Calculated properties

Pd substituting for Cu in GeCu2O4 (Fddd) (1 in 8) was studied in HISS, where its calculated widest gap near the Fermi level equals 4.016 eV, its calculated gap between filled and empty levels equals 4.016 eV, its net spin moment of the cell equals 1 μB and its largest spin moment on one atom equals 0.791 μB.

A neutral O vacancy defect (VO) in cobalt yellow (CoK3N6O12) (44-atom cell) was studied in HSE06 hybrid DFT, where its calculated widest gap near the Fermi level equals 2.744 eV and its calculated gap between filled and empty levels equals 2.744 eV.

Ir substituting for W in scheelite-type BaWO4 (I41/a) (1 in 4) was studied in DFT (PBEsol), where its calculated widest gap near the Fermi level equals 1.734 eV and its calculated gap between filled and empty levels equals 0.301 eV.

Within M06-SX, S substituting for I in CsMgI3 (P63/mmc) (1 in 18) is found to have a calculated widest gap near the Fermi level of 2.801 eV, a calculated gap between filled and empty levels of 1.637 eV, a net spin moment of the cell of 1 μB and a largest spin moment on one atom of 0.497 μB. When undoped CsMgI3 (CsNiCl3 type, P63/mmc) is measured, the band gap is 4.8 eV (approximate value).

Within HSE06 hybrid DFT, Ti substituting for Sb (site 1 of 4) in Ge2Sb4SeTe7 (Cm) (1 in 12) is found to have a calculated widest gap near the Fermi level of 0.429 eV, a calculated gap between filled and empty levels of 0.429 eV, a net spin moment of the cell of 1 μB and a largest spin moment on one atom of 0.973 μB.

Within DFT (PBEsol), a neutral Cl vacancy defect (VCl) in RhKCs2Cl6 (Fm-3m, #225) (40-atom cell) is found to have a calculated widest gap near the Fermi level of 0.732 eV and a calculated gap between filled and empty levels of 0.732 eV.

Within B3LYP, SnZnO3 (R32, #155) is found to have a calculated widest gap near the Fermi level of 3.333 eV and a calculated gap between filled and empty levels of 3.333 eV. Experiment gives SnZnO3 (phase not stated) a band gap of 3.5 eV (1e+20 carriers per cm³).

SnPb7Se8 (P-1, #2) was studied in HSE06 hybrid DFT, where its calculated widest gap near the Fermi level equals 0.603 eV and its calculated gap between filled and empty levels equals 0.603 eV.

ZnCdMg6O8 (Cmmm, #65) was studied in HSE06 hybrid DFT, where its calculated widest gap near the Fermi level equals 3.557 eV and its calculated gap between filled and empty levels equals 3.557 eV.

Br substituting for O (6-fold site) in KNbO3 (Amm2) (1 in 18) was studied in HSE06 hybrid DFT, where its calculated widest gap near the Fermi level equals 2.882 eV and its calculated gap between filled and empty levels equals 0.000 eV.

A neutral Rb vacancy defect (VRb) (6-fold site) in CaRb4Br6 (R-3c, #167) (44-atom cell) was studied in HSE06 hybrid DFT (remark: doubtful: the run may have ended in a false, metastable or unconverged electronic or spin state), where its calculated widest gap near the Fermi level equals 3.934 eV, its calculated gap between filled and empty levels equals 1.409 eV and its largest spin moment on one atom equals 0.116 μB.

A neutral La vacancy in KLaTi2O6 (Imm2) (40-atom cell) was studied in r2SCAN+rVV10, where its calculated widest gap near the Fermi level equals 2.086 eV and its calculated gap between filled and empty levels equals 0.000 eV.